First-principles data

* LiPS$_3$ (space group C2/m, No. 12): HSE06@PBE theoretical smallest direct gap 3.178 eV
* ordered Ga$_{0.75}$Al$_{0.25}$As (space group Amm2, No. 38), at a pressure of 2 GPa: DFT-PBE theoretical smallest direct gap 0.641 eV [measured: Ga0.75Al0.25As (alloy, F-43m): band gap 1.81 eV (film, 300 K, direct, reflectivity)]